DFT results

formula	space group	case	method	remark	result
K2FeNiCl6	C2	-	r²SCAN	-	net magnetic moment μ 0.60 Bohr magnetons per atom
Sn5Se4 (010) surface	P21/c	11.4 Å film	GGA-PBEsol	-	EA 4.23 eV
Fe2CoPt2Ni3	P4mm	Cu_Co center, 1 in 4	GGA-PBEsol	-	lattice parameter a 3.701 angstrom; lattice parameter c 7.015 angstrom; mean distance between the dopant and its 12 nearest neighbours 2.594 angstrom; volume change per atom 0.277 %
CaBiSe2Br	C2/m	-	PBEsol+D3(BJ)	doubtful: it includes the strain energy of another functional's geometry	formation energy from the elements -1.23 eV per atom
TiPt4Au4	Cm	-	OFR2	doubtful: it includes the strain energy of another functional's geometry	formation energy from the elements -0.30 eV per atom
Hf2PtS2Se4	Cm	-	MACE-MPA-0+D3(BJ) (machine-learned potential)	-	compression modulus 43 GPa
KGa	Pnma	neutral He_i center, 32-atom cell, Ga-rich	PET-OMat-S (machine-learned potential)	-	formation enthalpy 0.06 eV
CaCuO2	P4/mmm	Cd_Cu center, 12.5% Cd	GGA-PBEsol	-	DOS within ~0.4 eV of EF 0.158 states/eV per atom